{"formula": "HfTi2Sb", "sg": "Cmcm", "xc": "PET-MAD-S 1.6 (machine-learned potential)", "lowest ω_opt(Γ) (< 0 if imaginary) [cm^-1]": 54.64}
{"formula": "Mg₂N₃Ta", "case": "(100) thin film, about 10 Å thick ({11-20} on the underlying hexagonal axes)", "xc": "hybrid DFT (HSE06)", "computed band gap [eV]": 3.75}
{"formula": "PtSe₄Sn", "sg": "C2/m", "case": "Bi on the Se site (Bi_Se) (next to 2 Pt and 1 Sn), 1 in 24", "xc": "r2SCAN+D3(BJ)-ATM", "substitution energy E_sub [eV]": 1.08}
{"formula": "BHf₃Se₃ (010) surface", "sg": "P2₁/m", "case": "8.9 Å film", "xc": "DFT-PBEsol", "surface energy per unit area [J/m^2]": 1.49}
{"formula": "AtI₃N₄Zr₄", "sg": "Fmm2", "xc": "r2SCAN+rVV10", "remark": "doubtful: it includes the strain energy of another functional's geometry", "mixing enthalpy with respect to Pmmn ZrNAt and Pmmn ZrNI [meV atom⁻¹]": -0.007}
{"formula": "AuInSn (110) surface", "sg": "F-43m", "case": "9.3 Å film", "xc": "HSEsol+SOC", "remark": "doubtful: it includes the strain energy of another functional's geometry", "surface energy per unit area [J/m^2]": 0.67}
{"formula": "Ir₂NbTiY", "sg": "I-4m2", "case": "Au on the Ir site (Au_Ir), 1 in 10", "xc": "hybrid DFT (HSE06)", "remark": "doubtful: it includes the strain energy of another functional's geometry", "substitution energy E_sub [eV]": 1.66}
{"formula": "ordered Ta₀.₂₅Nb₀.₇₅S₂", "sg": "R-3m", "xc": "mBEEF", "electronic density of states near the Fermi level (within about 0.4 eV) [states/eV per atom]": 0.501}
{"formula": "In₅La₆Zn", "sg": "Cmmm", "xc": "hybrid DFT (HSE06)", "remark": "doubtful: it includes the strain energy of another functional's geometry", "enthalpy of formation [eV/atom]": -0.59}
{"formula": "IrO₄Y", "sg": "P2₁/c", "case": "N on the O site (N_O) (site 1 of 4), 1 in 32", "xc": "DFT (r2SCAN)", "cell parameter a [Å]": 7.552, "b lattice parameter [Å]": 5.326, "cell length c [Å]": 7.336, "mean dopant–neighbour distance over the 3 closest atoms [Å]": 2.206, "relative change in volume per atom [%]": 0.452}
{"formula": "In₅Ti₂", "sg": "P4/mbm", "case": "Mn on the Ti site (Mn_Ti), 1 in 8", "xc": "DFT (r2SCAN)", "remark": "doubtful: the cells may be in different spin or electronic states, so their differences needn't come from the stated change", "cell parameter a [Å]": 10.02, "cell length c [Å]": 3.018, "mean dopant–neighbour distance over the 12 closest atoms [Å]": 3.020, "relative change in volume per atom [%]": 0.674}
{"formula": "PtPdCu2", "case": "(110) film, about 8 Å thick, with Au for the outermost Cu", "xc": "HSEsol", "computed band gap [eV]": 0.00}